## non-crystalline In-Zn oxide of metal composition In:Zn = 5:1, O atom (bonded to 1 In and 2 Zn; 3.92 Å from the defect) at an O vacancy holding two H (charge +2; as one H on metal and a hydroxyl; the missing O was bonded to 3 In; nearest metals In at 1.9 Å, In at 2.2 Å, In at 2.7 Å, In at 3.1 Å and In at 3.3 Å)
DFT (r2SCAN) results
remark: such values missed their lab check; a learned potential made the glass
C_Q(¹⁷O): 4.10 MHz
electric field gradient asymmetry parameter: 0.84

## amorphous In-Zn oxide (In:Zn = 2:1), O atom (bonded to 2 In and 2 Zn at 2.00 to 2.19 Å), defect-free, quenched sample 4
r2SCAN with semicore states results
remark: such values missed their lab check; a learned potential made the glass; the sign means little, as η is near 1
C_Q(¹⁷O): -2.36 MHz

## non-crystalline In-Ga oxide of metal composition In:Ga = 3:1, O atom (bonded to 4 In; 3.66 Å from the defect) at interstitial H (charge +1; as a hydroxyl; nearest metals In at 2.4 Å, In at 2.4 Å, In at 2.8 Å, In at 2.9 Å and In at 2.9 Å)
HSE06 on r2SCAN geometries results
remark: such values missed their lab check; a learned potential made the glass; the sign means little, as η is near 1
C_Q(¹⁷O): -1.81 MHz

## a-InGaZnO (In:Ga:Zn = 2:3:1), O atom (bonded to 1 In and 2 Ga; 2.85 Å from the defect) at interstitial H (charge +1; as a hydroxyl; nearest metals Ga at 2.4 Å, Ga at 2.5 Å, Ga at 2.9 Å, Ga at 2.9 Å and In at 3.4 Å)
LAK on r2SCAN geometries results
remark: such values missed their lab check; a learned potential made the glass
C_Q(¹⁷O): 5.71 MHz